Computed values

[r²SCAN+rVV10] Sc₅SiTe₅ (C2/m), (001) facet, half a layer of Te termination above Te and Sc: WF = 4.6 eV
[r2SCAN] CaAu₃Ga (Pa-3), (111) facet, 3 Au termination above 3 Ca: WF = 3.5 eV
[r2SCAN] BiRuSbO₆ (P-31c), (10-10) facet, half a layer of Bi₂O₄ termination above RuSb: WF = 4.9 eV
[r2SCAN] Ba₆Ga₅N (R-3c), (10-11) facet, half a layer of N termination above Ga: WF = 2.2 eV
[r2SCAN] Hf₄CuP (P4/mcc), (100) facet, Cu termination above Hf: WF = 4.0 eV
[r2SCAN] L12 TaIr₃, (100) facet, TaIr termination above 2 Ir: WF = 5.1 eV
[r2SCAN] TiGe₂ (P6₂22), (10-10) facet, Ti termination above 2 Ge: WF = 3.5 eV
[r2SCAN] Cu2MgO4 (I41/a), (211) surface, ending in Cu over O: WF = 5.9 eV
[r2SCAN] Cu₂CoSn₃S₈ (R-3m), (01-12) facet, half a layer of Cu termination above CoSnS₄: WF = 5.3 eV
[r2SCAN] NbO₂ (P2₁/c), (100) facet, O termination above Nb: WF = 4.6 eV
[r2SCAN] half-Heusler TiIrSb, (100) facet, TiSb termination above Ir: WF = 3.6 eV
[r2SCAN] YPt₃P (P4mm), (100) facet, half a layer of YPt termination above Pt₂P: WF = 4.1 eV